| formula | symmetry | case | method | volume [Å³/atom] |
|---|---|---|---|---|
| SrHfPd2 | P4/mmm | - | HISS | 21.9 |
| PtPdTe3Se | Cm | - | r2SCAN+D3(BJ) | 23.3 |
| Mg3BAsO3 | P6_3/mmc | - | r2SCAN | 13.5 |
| Cd3Hg2Se5 | I-4m2 | +2% uniaxial deformation along [100] | MACE-MPA-0+D3(BJ) (machine-learned potential) | 29.4 |